compound	symmetry	method	result
CuPaBO₅	#15	r2SCAN shifted to the HSE06 gap	refractive index at long wavelengths 2.05; electronic permittivity 4.22; refractive index at 589 nm 2.10; birefringence at long wavelengths 0.129; birefringence at 589 nm 0.142; Abbe number 30
NaTiVS4	Cm	r2SCAN shifted to the HSE06 gap	refractive index at long wavelengths 3.37; electronic permittivity 11.4; refractive index at 589 nm 2.59; birefringence at long wavelengths 1.418; birefringence at 589 nm 1.249; onset of direct absorption at 1 per μm 1.09 eV
MgP2	Cmce	r2SCAN shifted to the HSE06 gap	refractive index at long wavelengths 3.17; electronic permittivity 10.1; refractive index at 589 nm 3.72; birefringence at long wavelengths 0.160; birefringence at 589 nm 0.199; onset of direct absorption at 1 per μm 1.86 eV
Rb₃LaEr₂Te₆	#12	r2SCAN+rVV10 shifted to the HSE06 gap	refractive index at long wavelengths 2.45; electronic permittivity 5.98; refractive index at 589 nm 2.72; birefringence at long wavelengths 0.147; birefringence at 589 nm 0.257; onset of direct absorption at 1 per μm 2.83 eV
Mn3Ga2Br8	C2/m	r2SCAN+U+rVV10 shifted to the HSE06 gap	refractive index at long wavelengths 2.04; electronic permittivity 4.14; refractive index at 589 nm 2.11; birefringence at long wavelengths 0.059; birefringence at 589 nm 0.073; Abbe number 18
CsK2TaPo4	I-42m	r2SCAN+rVV10 shifted to the HSE06 gap	refractive index at long wavelengths 2.50; electronic permittivity 6.24; refractive index at 589 nm 3.01; birefringence at long wavelengths 0.031; birefringence at 589 nm 0.075; onset of direct absorption at 1 per μm 1.61 eV
ZnGaCrO₄	#74	r2SCAN+U shifted to the HSE06 gap	refractive index at long wavelengths 1.98; electronic permittivity 3.92; refractive index at 589 nm 2.02; birefringence at long wavelengths 0.024; birefringence at 589 nm 0.027; Abbe number 38
CuMn₂V₃(PO₄)₆	#1	r2SCAN+U shifted to the HSE06 gap	refractive index at long wavelengths 1.88; electronic permittivity 3.53; refractive index at 589 nm 1.98; birefringence at long wavelengths 0.052; birefringence at 589 nm 0.100; onset of direct absorption at 1 per μm 2.39 eV
RbZnScSe₃	#63	r2SCAN+rVV10 shifted to the HSE06 gap	refractive index at long wavelengths 2.40; electronic permittivity 5.74; refractive index at 589 nm 2.58; birefringence at long wavelengths 0.171; birefringence at 589 nm 0.267; onset of direct absorption at 1 per μm 2.68 eV
Cs₂Rb₂HgSb₂	#166	r2SCAN+rVV10 shifted to the HSE06 gap	refractive index at long wavelengths 2.40; electronic permittivity 5.78; refractive index at 589 nm 3.20; birefringence at long wavelengths 0.633; birefringence at 589 nm 1.396; onset of direct absorption at 1 per μm 2.03 eV
Ba₃Ga₂Te₆	#15	r2SCAN+rVV10 shifted to the HSE06 gap	refractive index at long wavelengths 2.66; electronic permittivity 7.06; refractive index at 589 nm 3.02; birefringence at long wavelengths 0.066; birefringence at 589 nm 0.089; onset of direct absorption at 1 per μm 2.32 eV
Nb₃SeBr₆Cl	#156	r2SCAN+rVV10 shifted to the HSE06 gap	refractive index at long wavelengths 2.65; electronic permittivity 7.01; refractive index at 589 nm 2.65; birefringence at long wavelengths 0.331; birefringence at 589 nm 0.546; onset of direct absorption at 1 per μm 1.56 eV
AgGeNbO5	C2/c	r2SCAN shifted to the HSE06 gap	refractive index at long wavelengths 2.07; electronic permittivity 4.30; refractive index at 589 nm 2.14; birefringence at long wavelengths 0.103; birefringence at 589 nm 0.128; Abbe number 21
NaBaPuCl6	P-31c	r2SCAN+rVV10 shifted to the HSE06 gap	refractive index at long wavelengths 1.62; electronic permittivity 2.63; refractive index at 589 nm 1.64; birefringence at long wavelengths 0.013; birefringence at 589 nm 0.014; Abbe number 54
Ba3Al2As4	C2/c	r2SCAN+rVV10 shifted to the HSE06 gap	refractive index at long wavelengths 2.92; electronic permittivity 8.51; refractive index at 589 nm 3.67; birefringence at long wavelengths 0.108; birefringence at 589 nm 0.230; onset of direct absorption at 1 per μm 2.00 eV
KH₄Cl₅	#88	r2SCAN shifted to the HSE06 gap	refractive index at long wavelengths 1.52; electronic permittivity 2.30; refractive index at 589 nm 1.53; birefringence at long wavelengths 0.026; birefringence at 589 nm 0.028; Abbe number 48